According to r2SCAN, Al1 Au1 Cu1 Sc4 Zn1 (space group R-3m) (superlattice, 2/2 stacking) has a density of states within about 0.4 eV of the Fermi level of 0.719 states/eV per atom.